Calculations on rhombohedral SiGe3 in R3m ((0001)-plane biaxial strain: -3%) with DFT (r2SCAN) (remark: without LO-TO splitting) yield a top zone-centre optical mode of 426 cm^-1.
Calculations on monoclinic Hg4STe3 in Cm with PET-OMat-S (machine-learned potential) yield a formation energy of -0.1 eV/atom.